First-principles data

Task: estimate the r²SCAN result for Ti<sub>5</sub>TaNb<sub>6</sub> [Cmmm, No. 65].
Answer: electrons per atom (filled shells, Ti 3d) 2.8, band centre from the Fermi level (filled shells, Ti 3d) -1.24 eV, electrons per atom (filled shells, Ta 5d) 4.1, band centre from the Fermi level (filled shells, Ta 5d) -1.70 eV, electrons per atom (filled shells, Nb 4d) 4.4 and band centre from the Fermi level (filled shells, Nb 4d) -1.61 eV

Q: What does r²SCAN give for HfFe<sub>4</sub>Ni<sub>15</sub> [P4/mmm, No. 123]?
A: The bulk modulus is 208 GPa.

Q: What does r²SCAN give for Ra<sub>2</sub>NbF<sub>8</sub> [Cm, No. 8]?
A: The net magnetic moment is 0.00 μB/atom.

Task: estimate the r²SCAN result for TiPtP [Pnma, No. 62].
Answer: states at the Fermi level 0.22 per eV per atom

Task: estimate the r2SCAN+rVV10 result for C<sub>4</sub>H<sub>4</sub>BrN<sub>2</sub>NaO<sub>3</sub> [C2/c, No. 15].
Answer: elastic constant (C44) 6.3 GPa, elastic constant (C55) 20.6 GPa, elastic constant (C66) 10.6 GPa, elastic constant (C15) -7.3 GPa, elastic constant (C25) -1.4 GPa and elastic constant (C35) -7.3 GPa

Task: estimate the r²SCAN result for Ca2PdZn3Al4 [P-4m2].
Answer: interband ε2 (3 eV) 12 and interband ε2 (5 eV) 5.2

Q: What does r²SCAN give for RbBeUS<sub>4</sub> [P2<sub>1</sub>/m, No. 11]?
A: The electron density of states mass is 5.1 m_e, the effective density of conduction states at 300 K is 2.9e+20 per cm³, the distance to the next conduction band of its spin is 0.26 eV, the hole mass is 0.46 m_e, the hole density of states mass is 0.92 m_e and the effective density of valence states at 300 K is 2.2e+19 per cm³.

Task: estimate the r²SCAN result for MgNiSn<sub>2</sub> [Cmcm, No. 63].
Answer: electrons per atom (filled shells, Ni 3d) 9.0, band centre from the Fermi level (filled shells, Ni 3d) -2.26 eV, electrons per atom (filled shells, Sn 5s) 1.5, band centre from the Fermi level (filled shells, Sn 5s) -7.75 eV, electrons per atom (filled shells, Sn 5p) 3.1 and band centre from the Fermi level (filled shells, Sn 5p) -3.87 eV

Task: estimate the r²SCAN result for K<sub>2</sub>Zr<sub>2</sub>O<sub>5</sub> [Pnna, No. 52].
Answer: shear modulus 42.7 GPa, Young's modulus 110 GPa, Poisson ratio 0.29, density 4.10 g/cm³, hydrostatic bulk modulus 84.8 GPa and universal anisotropy index 0.41
Measurements on K2Zr2O5 (Pnna) find a density of 4.08 g/cm³ (β, single crystal, X-ray density).

Q: What does r²SCAN give for V<sub>2</sub>RuGa [Immm, No. 71]?
A: The unscreened plasma energy of free electrons is 3.62 eV, the least unscreened plasma energy over polarisations is 2.24 eV, the lowest plasmon is 19.89 eV, the sunlight absorbed by an opaque piece is 41 %, the daylight through a 10 nm film is 15 % and the width of hyperbolic range is 0.00 eV.

Task: estimate the r²SCAN result for MgFe<sub>3</sub>B<sub>2</sub> [P6<sub>4</sub>22, No. 181].
Answer: site moments (Mg) -0.07 μB and site moments (B) -0.10 μB

Q: What does r²SCAN give for Heusler Ni<sub>2</sub>ZrGa?
A: The nearest neighbours (Ni–Ga) is 2.63 Å and the nearest neighbours (Ni–Zr) is 2.63 Å.